Computed values

amorphous Ga-Zn-O with Ga:Zn = 5:1, O atom (bonded to 3 Ga; 3.85 Å from the defect) at an O vacancy (charge +2; the missing O was bonded to 3 Ga; nearest metals Ga at 1.8 Å, Ga at 2.4 Å, Ga at 2.6 Å, Ga at 2.9 Å and Ga at 3.3 Å); DFT-r2SCAN (remark: such values missed their lab check; a learned potential made the glass; includes a lasting rearrangement of the glass); oxygen-17 quadrupolar coupling C_Q 5.95 MHz; asymmetry parameter η of the electric field gradient tensor 0.37
a-InGaZnO (In:Ga:Zn = 2:1:3), O atom (bonded to 1 In and 3 Zn; to 1 In and 4 Zn without the defect; 3.96 Å from the defect) at an O vacancy (charge +2; the missing O was bonded to 1 Ga and 3 Zn; nearest metals Zn at 2.2 Å, Ga at 2.2 Å, Zn at 2.2 Å, Zn at 2.6 Å and Ga at 3.2 Å); HSE06 on r2SCAN geometries (remark: such values missed their lab check; a learned potential made the glass; includes a lasting rearrangement of the glass); oxygen-17 quadrupolar coupling C_Q 2.10 MHz
amorphous Ga-Zn-O with Ga:Zn = 1:1, O atom (bonded to 2 Ga and 1 Zn; 3.17 Å from the defect) at an O vacancy holding one H (charge +1; as H on metal; the missing O was bonded to 2 Ga and 1 Zn; nearest metals Ga at 1.8 Å, Zn at 2.0 Å, Ga at 3.1 Å, Ga at 3.5 Å and Zn at 3.6 Å); HSE06 on r2SCAN geometries (remark: such values missed their lab check; a learned potential made the glass); oxygen-17 quadrupolar coupling C_Q 4.89 MHz
a-InGaZnO (In:Ga:Zn = 5:1:3), O atom (bonded to 4 In; 2.43 Å from the defect) at an O vacancy (charge +2; the missing O was bonded to 2 In and 2 Zn; nearest metals Zn at 2.4 Å, In at 2.6 Å, Zn at 2.6 Å, In at 2.7 Å and In at 3.3 Å); HSE06 on r2SCAN geometries (remark: such values missed their lab check; a learned potential made the glass; includes a lasting rearrangement of the glass); oxygen-17 quadrupolar coupling C_Q -3.40 MHz
amorphous In-Ga-O with In:Ga = 1:1, O atom (bonded to 1 In and 2 Ga at 1.83 to 2.20 Å), defect-free, quenched sample 8; LAK on r2SCAN geometries (remark: such values missed their lab check; a learned potential made the glass); oxygen-17 quadrupolar coupling C_Q 4.45 MHz
amorphous In-Zn-O with In:Zn = 1:5, O atom (bonded to 1 In and 2 Zn at 1.94 to 2.06 Å), defect-free, quenched sample 6; LAK on r2SCAN geometries (remark: such values missed their lab check; a learned potential made the glass); oxygen-17 quadrupolar coupling C_Q 2.36 MHz
a-InGaZnO (In:Ga:Zn = 2:3:1), O atom (bonded to 1 In and 2 Ga; 3.22 Å from the defect) at an O vacancy (charge +2; the missing O was bonded to 2 In and 2 Ga; nearest metals Ga at 2.1 Å, In at 2.3 Å, Ga at 2.4 Å, In at 2.7 Å and Ga at 3.3 Å); DFT-r2SCAN (remark: such values missed their lab check; a learned potential made the glass); oxygen-17 quadrupolar coupling C_Q 5.37 MHz; asymmetry parameter η of the electric field gradient tensor 0.19
a-InGaZnO (In:Ga:Zn = 10:1:1), O atom (bonded to 4 In at 2.11 to 2.39 Å), defect-free, quenched sample 5; r2SCAN with semicore states (remark: such values missed their lab check; a learned potential made the glass); oxygen-17 quadrupolar coupling C_Q 4.13 MHz
amorphous In-Zn-O with In:Zn = 5:1, O atom (bonded to 3 In; to 4 In without the defect; 2.33 Å from the defect) at an O vacancy (charge +2; the missing O was bonded to 4 In; nearest metals In at 2.2 Å, In at 2.2 Å, In at 2.4 Å, In at 2.4 Å and In at 3.0 Å); LAK on r2SCAN geometries (remark: such values missed their lab check; a learned potential made the glass); oxygen-17 quadrupolar coupling C_Q 2.74 MHz
amorphous In-Ga-Zn oxide (In:Ga:Zn = 3:2:1), O atom (bonded to 2 In and 2 Zn at 2.03 to 2.23 Å), defect-free, quenched sample 5; r2SCAN with semicore states (remark: such values missed their lab check; a learned potential made the glass); oxygen-17 quadrupolar coupling C_Q -3.48 MHz
a-InGaZnO (In:Ga:Zn = 3:1:1), O atom (bonded to 3 In; 2.08 Å from the defect) at an O vacancy holding two H (charge +2; as one H on metal and a hydroxyl; the missing O was bonded to 1 In and 2 Ga; nearest metals Ga at 1.9 Å, Ga at 2.2 Å, In at 2.8 Å, In at 3.4 Å and In at 3.5 Å); HSE06 on r2SCAN geometries (remark: such values missed their lab check; a learned potential made the glass); oxygen-17 quadrupolar coupling C_Q 3.58 MHz
amorphous Ga2O3, O atom (bonded to 3 Ga; 3.93 Å from the defect) at an O vacancy (charge +2; the missing O was bonded to 3 Ga; nearest metals Ga at 2.2 Å, Ga at 2.5 Å, Ga at 2.5 Å, Ga at 3.0 Å and Ga at 3.6 Å); DFT-r2SCAN (remark: such values missed their lab check; a learned potential made the glass); oxygen-17 quadrupolar coupling C_Q 5.48 MHz; asymmetry parameter η of the electric field gradient tensor 0.68
amorphous Ga-Zn oxide (Ga:Zn = 1:2), O atom (bonded to 1 Ga and 3 Zn; to 3 Zn without the defect; 1.97 Å from the defect) at interstitial H (charge -1; as a hydroxyl; nearest metals Zn at 2.4 Å, Zn at 2.5 Å, Zn at 2.6 Å, Zn at 2.6 Å and Ga at 3.2 Å); HSE06 on r2SCAN geometries (remark: such values missed their lab check; a learned potential made the glass; metals trap two of the electrons, and in HSE06 such forms are almost never as stable as charge +1; includes a lasting rearrangement of the glass); oxygen-17 quadrupolar coupling C_Q -1.72 MHz
amorphous Ga-Zn oxide (Ga:Zn = 1:5), O atom (bonded to 1 Ga and 3 Zn; 3.36 Å from the defect) (the higher in coupling of 2 such) at an O vacancy (charge +2; the missing O was bonded to 2 Ga and 1 Zn; nearest metals Ga at 1.9 Å, Zn at 2.2 Å, Zn at 3.3 Å, Zn at 3.5 Å and Zn at 3.5 Å); DFT-r2SCAN (remark: such values missed their lab check; a learned potential made the glass; includes a lasting rearrangement of the glass); oxygen-17 quadrupolar coupling C_Q 2.47 MHz; asymmetry parameter η of the electric field gradient tensor 0.71
amorphous In-Zn oxide (In:Zn = 1:2), O atom (bonded to 1 In and 3 Zn; 3.86 Å from the defect) at interstitial H (charge -1; as a hydroxyl; nearest metals Zn at 2.2 Å, Zn at 2.2 Å, Zn at 2.6 Å, In at 2.7 Å and In at 2.9 Å); DFT-r2SCAN (remark: such values missed their lab check; a learned potential made the glass; it may ionize in a larger cell; metals trap two of the electrons, and in HSE06 such forms are almost never as stable as charge +1); oxygen-17 quadrupolar coupling C_Q -1.28 MHz; asymmetry parameter η of the electric field gradient tensor 0.41
amorphous Ga-Zn-O with Ga:Zn = 2:1, O atom (bonded to 2 Ga and 1 Zn; 3.33 Å from the defect) at an O vacancy (charge 0; the missing O was bonded to 2 Ga and 1 Zn; nearest metals Ga at 1.6 Å, Zn at 1.8 Å, Ga at 2.3 Å, Ga at 2.5 Å and Zn at 3.4 Å); DFT-r2SCAN (remark: such values missed their lab check; a learned potential made the glass); oxygen-17 quadrupolar coupling C_Q 5.33 MHz; asymmetry parameter η of the electric field gradient tensor 0.45
amorphous In-Ga-O with In:Ga = 1:5, O atom (bonded to 1 In and 3 Ga; to 1 In and 2 Ga without the defect; 3.80 Å from the defect) at an O vacancy (charge 0; the missing O was bonded to 4 Ga; nearest metals Ga at 1.5 Å, Ga at 2.0 Å, Ga at 2.3 Å, Ga at 2.4 Å and Ga at 3.3 Å); HSE06 on r2SCAN geometries (remark: such values missed their lab check; a learned potential made the glass); oxygen-17 quadrupolar coupling C_Q 2.00 MHz
amorphous In-Zn-O with In:Zn = 1:3, O atom (bonded to 1 In and 3 Zn; 3.67 Å from the defect) at interstitial H (charge -1; as H on metal; nearest metals In at 1.8 Å, Zn at 2.5 Å, Zn at 2.6 Å, Zn at 2.7 Å and Zn at 3.2 Å); HSE06 on r2SCAN geometries (remark: such values missed their lab check; a learned potential made the glass; usually not the lowest form at this charge; the sign means little, as η is near 1); oxygen-17 quadrupolar coupling C_Q -1.69 MHz
amorphous In-Ga-O with In:Ga = 3:1, O atom (bonded to 4 In; 3.61 Å from the defect) at interstitial H (charge +1; as a hydroxyl; nearest metals Ga at 2.5 Å, In at 2.5 Å, In at 2.6 Å, In at 2.6 Å and In at 3.1 Å); LAK on r2SCAN geometries (remark: such values missed their lab check; a learned potential made the glass); oxygen-17 quadrupolar coupling C_Q 2.55 MHz
amorphous In-Ga-O with In:Ga = 2:1, O atom (bonded to 3 In and 1 Ga; 2.87 Å from the defect) at an O vacancy with one H 4.3 Å away (charge -1; as H on metal; the missing O was bonded to 2 In and 1 Ga; the metals nearest to the vacant site are In at 1.8 Å, In at 2.0 Å, In at 2.2 Å, In at 2.3 Å and In at 3.8 Å); DFT-r2SCAN (remark: such values missed their lab check; a learned potential made the glass; it may ionize in a larger cell; metals trap two of the electrons, and in HSE06 such forms are almost never as stable as charge +1); oxygen-17 quadrupolar coupling C_Q 3.91 MHz; asymmetry parameter η of the electric field gradient tensor 0.17
amorphous In-Ga-Zn oxide (In:Ga:Zn = 1:4:1), O atom (bonded to 3 Ga; 3.40 Å from the defect) at an O vacancy (charge 0; the missing O was bonded to 1 In and 2 Ga; nearest metals Ga at 1.8 Å, In at 1.8 Å, Ga at 2.6 Å, Ga at 3.3 Å and Ga at 3.3 Å); HSE06 on r2SCAN geometries (remark: such values missed their lab check; a learned potential made the glass); oxygen-17 quadrupolar coupling C_Q 4.24 MHz
a-InGaZnO (In:Ga:Zn = 1:3:2), O atom (bonded to 1 Ga and 2 Zn; 3.21 Å from the defect) at an O vacancy (charge +2; the missing O was bonded to 3 Ga; nearest metals Ga at 1.9 Å, Ga at 2.1 Å, Ga at 2.4 Å, Ga at 3.3 Å and Ga at 3.3 Å); HSE06 on r2SCAN geometries (remark: such values missed their lab check; a learned potential made the glass; includes a lasting rearrangement of the glass); oxygen-17 quadrupolar coupling C_Q 4.99 MHz
In2O3 with an amorphous structure, O atom (bonded to 3 In at 2.06 to 2.13 Å), defect-free, quenched sample 7; r2SCAN with semicore states (remark: such values missed their lab check; a learned potential made the glass); oxygen-17 quadrupolar coupling C_Q 2.10 MHz
a-InGaZnO (In:Ga:Zn = 1:3:6), O atom (bonded to 1 Ga and 2 Zn; 3.19 Å from the defect) at an O vacancy with one H 2.9 Å away (charge -1; as H on metal; the missing O was bonded to 1 Ga and 3 Zn; the metals nearest to the vacant site are Zn at 1.7 Å, Ga at 1.7 Å, Zn at 1.7 Å, Zn at 2.6 Å and Zn at 2.9 Å); HSE06 on r2SCAN geometries (remark: such values missed their lab check; a learned potential made the glass; metals trap two of the electrons, and in HSE06 such forms are almost never as stable as charge +1); oxygen-17 quadrupolar coupling C_Q 4.53 MHz
amorphous In-Ga-Zn oxide (In:Ga:Zn = 3:1:2), O atom (neighbours Ga at 1.89 Å (which has 4 O), In at 2.10 Å (5 O), In at 2.18 Å (6 O), In at 2.33 Å (5 O); 2.7 Å from the defect) at interstitial H (charge -1; as H on metal; nearest metals In at 1.9 Å, In at 2.0 Å, Zn at 2.3 Å, Zn at 2.8 Å and In at 3.2 Å); DFT-r2SCAN (remark: such values missed their lab check; a learned potential made the glass; usually not the lowest form at this charge); oxygen-17 quadrupolar coupling C_Q 2.78 MHz; asymmetry parameter η of the electric field gradient tensor 0.80
a-InGaZnO (In:Ga:Zn = 4:1:1), O atom (bonded to 4 In; 3.26 Å from the defect) at an O vacancy (charge 0; the missing O was bonded to 3 In and 1 Zn; nearest metals In at 1.9 Å, In at 2.2 Å, Zn at 2.5 Å, In at 2.6 Å and Ga at 3.2 Å); LAK on r2SCAN geometries (remark: such values missed their lab check; a learned potential made the glass); oxygen-17 quadrupolar coupling C_Q 2.14 MHz
a-InGaZnO (In:Ga:Zn = 2:1:2), O atom (neighbours Ga at 1.92 Å (which has 5 O), Zn at 2.03 Å (4 O), In at 2.19 Å (4 O), In at 2.27 Å (6 O); 2.66 Å from the defect) at an O vacancy holding two H (charge 0; as two H on metals; the missing O was bonded to 1 In, 1 Ga and 1 Zn; nearest metals Ga at 1.7 Å, Zn at 2.1 Å, In at 2.2 Å, Zn at 3.4 Å and Ga at 3.5 Å); DFT-r2SCAN (remark: such values missed their lab check; a learned potential made the glass); oxygen-17 quadrupolar coupling C_Q 2.23 MHz; asymmetry parameter η of the electric field gradient tensor 0.81
reduced-density amorphous InGaZnO4 (ρ = 4.75 g cm⁻³), O atom (bonded to 2 In and 1 Ga; 2.55 Å from the defect) at an O vacancy holding one H (charge -1; as H on metal; the missing O was bonded to 3 In; nearest metals In at 1.7 Å, In at 1.7 Å, In at 2.2 Å, Zn at 3.1 Å and Zn at 3.3 Å); DFT-r2SCAN (remark: such values missed their lab check; a learned potential made the glass; it may ionize in a larger cell; metals trap two of the electrons, and in HSE06 such forms are almost never as stable as charge +1); oxygen-17 quadrupolar coupling C_Q 4.07 MHz; asymmetry parameter η of the electric field gradient tensor 0.27